DFT results

Compound & System & Functional & Remark & Relative energy with respect to the wurtzite phase [meV per formula unit] \\
\hline
Zn/Nb co-doped rocksalt GaN with 8.33% Zn and 4.17% Nb on the cation sites & cell and ions relaxed to zero stress, single Ga42Zn4Nb2N48 SQS cell & HSE06 on r2SCAN+rVV10 geometries & the same calculation in r2SCAN+rVV10 missed its lab check & 853.6 \\
rock salt AlN with In on 8.33% of the cation sites & stress-free, one quasi-random Al44In4N48 cell & r2SCAN & the same calculation in r2SCAN+rVV10 missed its lab check & 425.9 \\
zb-AlN:Lu with Lu on 8.33% of cation sites & cell and ions relaxed to zero stress, single Al44Lu4N48 SQS cell & LDA & not checked against measurements & 55.5 \\
Cr-doped layered hexagonal AlN (4.17% of cation sites, layers held flat) & cell and ions relaxed to zero stress, single Al46Cr2N48 SQS cell & r2SCAN+rVV10 & not checked against measurements & 180.0 \\
rs-GaN with 33.3 cation% Sc & cell and ions relaxed to zero stress, single Ga32Sc16N48 SQS cell & PBEsol & the same calculation in r2SCAN+rVV10 missed its lab check & 330.5 \\
layered hexagonal (held flat) AlN with Zn on 18.8% of the cation sites and compensating vacancies on 6.25% of the N sites & stress-free, one quasi-random Al39Zn9N45 cell & LDA & not checked against measurements & 142.4 \\
cubic (B1) Al0.75Sc0.25N with 6.25% Zn on the cation sublattice and 2.08% compensating vacancies on the N sublattice & cell and ions relaxed to zero stress, single Al33Sc12Zn3N47 SQS cell & LDA & the same calculation in r2SCAN+rVV10 missed its lab check & 51.9 \\
zb-AlN:La with La on 16.7% of cation sites & cell and ions relaxed to zero stress, single Al40La8N48 SQS cell & LDA & not checked against measurements & 55.1 \\
sphalerite-type GaN in which compensating vacancies account for 2.08% of the cation positions and 2.08% of the N positions & Ga47N47 cell at its equilibrium lattice parameters & LDA & not checked against measurements; a structure wasn't relaxed in its final electronic state; sensitive to the k-mesh or electronic state & 15.9 \\
rock salt Al0.75Sc0.25N with Ga on 16.7% of the cation sites & stress-free, one quasi-random Al28Sc12Ga8N48 cell & r2SCAN & the same calculation in r2SCAN+rVV10 missed its lab check & 288.4 \\
rs-Al0.67Sc0.33N with 50 cation% Ga & cell and ions relaxed to zero stress, single Ga24Sc16Al8N48 SQS cell & LDA & the same calculation in r2SCAN+rVV10 missed its lab check & 250.7 \\
rs-GaN with 33.3 cation% In & cell and ions relaxed to zero stress, single Ga32In16N48 SQS cell & LDA & the same calculation in r2SCAN+rVV10 missed its lab check & 722.8 \\